DFT results

SiTi in No. 62, diffusion of interstitial iodine, I on the Si site with that atom kicked out in the ground state, along the fastest diffusion direction, [100] | r2SCAN+rVV10 + harmonic transition-state theory on rescaled r2SCAN geometries and vibrations (remark: not checked against measurements; the lowest interstitial has a host atom off its site, which may take a high barrier to reach; in the undisturbed crystal it would dissolve less, bind to vacancies much more strongly and perhaps move faster; the small cell strains the interstitial, raising its energy; the small cell strains the saddle, raising its energy; one saddle of the network is mostly a move of host atoms, with an assumed prefactor; most of the impurity would be trapped at vacancies, so a measured diffusivity would be lower) | log10 diffusivity (m²/s, T = 100 °C): -35.1 | log10 diffusivity (m²/s, T = 400 °C): -22.3 | log10 diffusivity (m²/s, T = 800 °C): -16.5 | activation energy for diffusion from the Arrhenius slope at 400 °C: 2.10 eV | log10 D0 (D0 in m²/s, T = 400 °C): -6.6
AlCl3 adsorbed on the Al-terminated (110) face of Al3Ta after preadsorption of 8.6 CH3O species per nm², surface cell area 1.4 nm² | r2SCAN+rVV10//rev-vdW-DF2 (remark: the same calculation in rev-vdW-DF2 missed its lab check on clean surfaces; the surface itself rearranges; the layer rearranges into a lower form than its reference; it may split as it lands) | adsorption energy, with more negative values meaning stronger binding: -0.60 eV
aqueous cleavage of the Si-P bond of SiH2(OH)-PH2 (a cluster model of phosphorus-doped silicon) by HF with H3O⁺, explicit solvation by 3 extra waters, 1 molar etchant in preassociated form, associative channel | ωB97M-V/SMD//B3LYP-D4 (remark: this method missed its lab check) | complexation free energy at 25 °C (reactant complex minus separated reactants): 26.7 kJ/mol | free energy of activation from the separated reactants to the first transition state at 25 °C (Si–F bond formation with 2 hydrogen transfers): 52.4 kJ/mol | ΔG(INT1, adduct) at 25 °C relative to separated reactants: 11.5 kJ/mol | Gibbs free energy of the second transition state (H transfer) relative to the separated reactants at 25 °C: 46.2 kJ/mol | relative Gibbs energy of the adduct INT2 (25 °C, separated reactants as zero): 8.7 kJ/mol | Gibbs free energy of the third intermediate (adduct) relative to the separated reactants at 25 °C: -10.8 kJ/mol
wurtzite Al0.75Sc0.25N doped with Zr (6.25% of cation sites), charge-compensated by cation vacancies (2.08% of cation sites), uniform switching path through layered-hexagonal, (0001) film, ε_biax = -1%, one quasirandom Al32Sc12Zr3N48 cell | GGA-PBEsol (remark: not checked against measurements) | activation barrier for ferroelectric switching: 215.2 meV per formula unit | energy offset of the reversed-polarization state from the starting state, without dopant migration: 8.7 meV per formula unit | ½ΔP on switching, c-axis component: 106.5 μC/cm2